Computed values

| Formula | Symmetry | experiment | Functional | Remark | Formation energy [eV/atom] |
|---|---|---|---|---|---|
| monoclinic Al2Ga3Sb2As3 | #8 | - | r²SCAN | - | -0.4 |
| cubic CrCo3 | #221 | - | HSE | - | 0.0 |
| HfZrMo2Si2 | I4mm | - | r²SCAN | - | -0.7 |
| orthorhombic CdSb2 | #33 | - | GGA-PBEsol | - | 0.0 |
| cubic In7Al | #225 | - | LDA | - | 0.1 |
| tetragonal TiAg2 | #139 | - | r²SCAN | - | 0.1 |
| tetragonal Au2AgCu2Sn | #115 | - | PET-OMat-S (machine-learned potential) | - | 0.1 |
| Mg2Nb2S7 | C2/m | - | WC | - | -1.1 |
| monoclinic C2MgN2S2 | #14 | - | r²SCAN+D3(BJ) | - | -0.3 |
| tetragonal CaGeN | #129 | - | SCAN | - | -0.8 |
| orthorhombic LiTlCl2 | #63 | - | r²SCAN | - | -1.6 |
| tetragonal MgGa2Zn2 | #139 | - | HSE | - | 0.0 |
| tetragonal Sc5Ni3 | #123 | - | HSE | - | -0.4 |
| orthorhombic Pb3SnTe4 | #65 | - | BEEF-vdW | - | -0.4 |
| trigonal ScTlGeF6 | #149 | - | GGA-PBEsol | - | -2.8 |
| orthorhombic CrCu5 | #65 | - | HSE | - | 0.1 |
| tetragonal NbVCl6 | #139 | - | HSE | not the ground state | -1.4 |
| tetragonal TiRhCu2 | #123 | - | WC | - | -0.3 |
| LaYGa2In2 | P-3m1 | - | HSE | doubtful: it includes the strain energy of another functional's geometry | -0.6 |
| Ta4Si3GeS4 | I-42m | - | SCAN | doubtful: it includes the strain energy of another functional's geometry | -0.6 |
| trigonal Hg2Sn4Se5Te | #156 | - | rev-vdW-DF2 | doubtful: it includes the strain energy of another functional's geometry | -0.3 |
| tetragonal ScZr2NbO8 | #82 | - | GGA-PBEsol | - | -3.3 |
| monoclinic Ti3VMo2Ru2N4 | #5 | - | optPBE-vdW | - | -0.7 |
| Cr3Si | Pm-3n | formation enthalpy = -33.7 kcal/mol (298 K) | r²SCAN | - | -0.2 |